Crystal & Space group & Case & Method & Remark & Result & lab value \\
\hline
TiAsCl & P3m1 & +1% biaxial strain in the (0001) plane, other dimensions held & DFT-LDA & without LO-TO splitting & top optical phonon 326 cm⁻¹ & - \\
hexagonal MnZnO$_2$ & P$\bar{6}$m2, No. 187 & - & DFT-LDA & not the ground state & density of states within about 0.2 eV of the Fermi level 0.279 states/eV per atom; mean Fermi velocity 3.125 10⁵ m/s; spin polarisation near the Fermi level 20.53 %; largest spin moment on one atom 4.153 μB & - \\
tetragonal aluminum niobate (AlNbO$_4$) & P$\bar{4}$m2, No. 115 & - & DFT (PBE) & - & calculated band gap 2.28 eV & - \\
L10 CuNi & P4/mmm & +3% uniaxial strain along [100] & r2SCAN meta-GGA & - & lowest optical phonon at the zone centre (negative if imaginary) 203.8 cm⁻¹ & - \\
LaReFe9Co2 & Imm2 & - & DFT (PBE) & - & largest spin moment on one atom 2.400 μB & - \\
trigonal Zr$_{10}$AlIn$_6$Sn & P$\bar{3}$1m, No. 162 & - & SevenNet-l3i5 (machine-learned potential) & - & shear modulus (Hill average) 27.01 GPa; Young's modulus (Hill average) 74.11 GPa; elastic constant C11 144.8 GPa; elastic constant C12 76.04 GPa; elastic constant C13 67.35 GPa; elastic constant C33 156.9 GPa & - \\
ScAlO3 & R-3c & - & SevenNet-l3i5 (machine-learned potential) & - & lowest optical phonon at the zone centre (negative if imaginary) -207.5 cm⁻¹ & - \\
trigonal Ge$_2$InGaTe$_5$ & P3m1, No. 156 & biaxially strained by +2.25% in the (0001) plane & r2SCAN+rVV10 & doubtful & density of states within about 0.2 eV of the Fermi level 0.264 states/eV per atom & - \\
B2 CoGa & - & biaxially strained by -3% in the (001) plane & DFT (PBEsol) & - & density of states within about 0.2 eV of the Fermi level 0.509 states/eV per atom; mean Fermi velocity 3.556 10⁵ m/s; energy relative to the unstrained cell 6.582 meV/atom; mean in-plane stress, positive in tension -3.482 GPa & - \\
rhombohedral CrZrCN & R3m, No. 160 & -1.5% (0001) biaxial strain, out-of-plane dimension fixed & DFT (PBE) & not the ground state & net moment 0.53 μB per atom & - \\
trigonal Mg$_4$V$_2$O$_9$ & P$\bar{3}$c1, No. 165 & - & DFT (PBEsol) & - & calculated band gap 1.90 eV & - \\
tetragonal Sr$_2$TiFeO$_6$ & P4/mmm, No. 123 & constrained to the Sr$_2$RuFeO$_6$ lattice & HSEsol & - & largest spin moment on one atom 3.464 μB & - \\
V3Se4 & C2/m & +2% biaxial strain in the (001) plane & DFT (PBE) & - & density of states within about 0.2 eV of the Fermi level 0.417 states/eV per atom; spin polarisation near the Fermi level 25.92 %; largest spin moment on one atom 2.334 μB & - \\
trigonal Ni$_2$FeClBr$_5$ & P3m1, No. 156 & - & r2SCAN meta-GGA & - & density of states within about 0.2 eV of the Fermi level 0.353 states/eV per atom; spin polarisation near the Fermi level -100 %; largest spin moment on one atom 3.586 μB & - \\
face-centered cubic nickel & - & - & DFT (PBE) & - & net moment 0.63 μB per atom & saturation moment per atom 0.605 μB \\
InGaAl8As10 & Cm, No. 8 & (100)-plane biaxial strain: -2% & DFT (PBE) & - & volume 23.5 Å³ per atom & - \\
ReVS3Te & Pmn21, #31 & - & PBE+D3(BJ) & - & density 6.990 g/cm³; mean distance to the nearest neighbour 2.400 Å; lattice constant a 3.183 Å; lattice constant b 5.500 Å; lattice constant c 12.51 Å; mean distance from the Re site to its 4 nearest neighbours 2.367 Å & - \\
trigonal GaBNP & P3m1, No. 156 & under 2 GPa pressure & r2SCAN+rVV10 & - & lattice constant a 2.565 Å; lattice constant c 8.892 Å; density 4.114 g/cm³; mean distance to the nearest neighbour 2.023 Å; shortest distance from Ga to its first shell of neighbours 2.565 Å; longest distance from Ga to its first shell of neighbours 2.742 Å & - \\
ilmenite-type sodium bismuthate & - & - & PBE0@PBE & - & calculated band gap 3.30 eV & band gap 2.53 eV \\
ZnI2O6 & P21 & -0.75% biaxial strain in the (001) plane & r2SCAN meta-GGA & - & energy relative to the unstrained cell 0.507 meV/atom; mean in-plane stress, positive in tension -0.488 GPa & - \\
cubic Ca$_2$AgO$_6$I & Fm$\bar{3}$m, No. 225 & - & MACE-MPA-0 (machine-learned potential) & - & lowest optical phonon at the zone centre (negative if imaginary) -230.4 cm⁻¹ & - \\
monoclinic SnSi$_4$CGe$_4$ & Cm, No. 8 & biaxially strained by -0.8% in the (001) plane & r2SCAN meta-GGA & - & density of states within about 0.2 eV of the Fermi level 0.069 states/eV per atom; energy relative to the unstrained cell 1.549 meV/atom; mean in-plane stress, positive in tension -1.511 GPa & - \\
trigonal WMoS$_2$Se$_2$ & P3m1, No. 156 & - & PBE+D3(BJ) & - & static permittivity 13.2 & - \\
rhombohedral BiMn$_2$ScO$_6$ & R3, No. 146 & -2.4% (0001) biaxial strain, out-of-plane dimension fixed & LDA+U & - & net moment 0.80 μB per atom & - \\
germanium disulfide (GeS$_2$) & - & two-dimensional (2D) nanosheet & HSEsol & - & calculated smallest direct gap 2.840 eV & - \\
PbZr3O4F6 & Fm-3m & at 4 GPa & HSE06@PBE & - & calculated band gap 4.15 eV & - \\
hexagonal TiSiC$_2$ & P6$_3$mc, No. 186 & - & PET-OMat-S (machine-learned potential) & - & volume 11.9 Å³ per atom & - \\
YPtSn & F-43m & - & DFT (PBEsol) & - & bulk modulus 104 GPa & - \\
trigonal PtSeTe & P3m1, No. 156 & under 3 GPa pressure & LAK & - & density of states at the Fermi level 0.291 states/eV per atom & - \\
trigonal Nb$_2$SSe$_3$ & P$\bar{3}$m1, No. 164 & - & GFN1-xTB (tight binding) & - & density of states within about 0.4 eV of the Fermi level 1.049 states/eV per atom & - \\
orthorhombic TaNbO$_5$ & Pmc2$_1$, No. 26 & - & DFT (PBEsol) & - & lattice constant a 3.785 Å; lattice constant b 7.333 Å; lattice constant c 6.195 Å; density 6.835 g/cm³; mean distance to the nearest neighbour 1.943 Å; shortest distance from O to its first shell of neighbours 1.894 Å & - \\
monoclinic Bi$_2$TiWO$_8$ & C2, No. 5 & - & GW (G0W0@PBE) & - & calculated band gap 3.00 eV & - \\